First-principles data

amorphous InGaZnO4 (cooled at 270 K/ps), O atom (bonded to 2 Ga and 1 Zn at 1.83 to 1.95 Å), defect-free, quenched sample 4 | r2SCAN (remark: such values missed their lab check; a learned potential made the glass) | quadrupole coupling C_Q of ¹⁷O: 5.73 MHz | field-gradient asymmetry η: 0.73
amorphous In-Ga-Zn oxide (In:Ga:Zn = 3:1:1), O atom (bonded to 2 In and 1 Zn at 1.87 to 2.11 Å), defect-free, quenched sample 3 | r2SCAN (remark: such values missed their lab check; a learned potential made the glass) | quadrupole coupling C_Q of ¹⁷O: 5.25 MHz | field-gradient asymmetry η: 0.07
amorphous In-Zn oxide (In:Zn = 1:1), O atom (bonded to 2 In and 3 Zn at 1.96 to 2.45 Å), defect-free, quenched sample 1 | HSE06 on r2SCAN geometries (remark: such values missed their lab check; a learned potential made the glass) | quadrupole coupling C_Q of ¹⁷O: 1.41 MHz